DFT (LDA) run on Sr5CaSn2O2 (I4/mmm, #139) finished: bulk modulus B0 = 56 GPa
DFT-PBEsol run on CoSn2 (Fm-3m, #225) finished: bulk modulus B0 = 108 GPa
HSE06+D3(BJ) run on Y2S2BrI (Pmm2) finished: bulk modulus B0 = 27 GPa
PET-OMat-S (machine-learned potential) run on Zr2WTa3 (R-3m, #166) finished: bulk modulus B0 = 153 GPa
DFT-r2SCAN run on CoPtSi4 (P4/mmm, #123) finished: bulk modulus B0 = 180 GPa
HSE12 run on LaYBi2 (R-3m, #166) finished: bulk modulus B0 = 55 GPa
PET-OMat-S (machine-learned potential) run on ZnAl4Sb4S (R3m, #160) finished: bulk modulus B0 = 49 GPa
PET-OMAD-S (machine-learned potential) run on InAl5 (P4/mmm, #123) finished: bulk modulus B0 = 66 GPa
DFT-PBEsol run on CaRhCoP2 (I-4m2, #119) finished: bulk modulus B0 = 130 GPa
DFT-r2SCAN run on Ra2LuBiO6 (Fm-3m, #225) finished: bulk modulus B0 = 130 GPa
HISS run on YScPdCu (F-43m) finished: bulk modulus B0 = 91 GPa
PET-OMAD-S (machine-learned potential) run on TiPtSi (Pnma, #62) finished: bulk modulus B0 = 187 GPa
PET-OMat-S+D3(BJ) (machine-learned potential) run on Ga8P3As4Sb (Pm) finished: bulk modulus B0 = 67 GPa
PET-OMat-S (machine-learned potential) run on ScInN2 (C2/m, #12) finished: bulk modulus B0 = 177 GPa
MACE-MPA-0 (machine-learned potential) run on Y2Zn (I4/mcm, #140) finished: bulk modulus B0 = 43 GPa
DFT-PBEsol run on Cs2Rb3H5 (C2/m, #12) finished: bulk modulus B0 = 11 GPa
N12 run on CaCuB (P-6m2, #187) (remark: doubtful: it relaxed to a cell whose proportions differ from the given one's by over 8%) finished: bulk modulus B0 = 78 GPa
DFT-PBEsol run on Sr2MgAl (R3m) finished: bulk modulus B0 = 16 GPa
DFT-PBEsol run on ZrV3P2 (I4mm, #107) finished: bulk modulus B0 = 194 GPa
PET-OMAD-S (machine-learned potential) run on Mg4SeO3 (Pm-3m, #221) finished: bulk modulus B0 = 109 GPa
DFT-PBEsol run on Ti2CuAl3 (Pm, #6) (remark: doubtful: it relaxed to a cell whose proportions differ from the given one's by over 8%) finished: bulk modulus B0 = 117 GPa
DFT-PBEsol run on YNiZn4 (P-6m2, #187) finished: bulk modulus B0 = 107 GPa
DFT-HSE06 run on NiAu3In2 (P-3m1, #164) finished: bulk modulus B0 = 122 GPa
PET-OMAD-S (machine-learned potential) run on Mo3Al5 (Cmmm, #65) finished: bulk modulus B0 = 161 GPa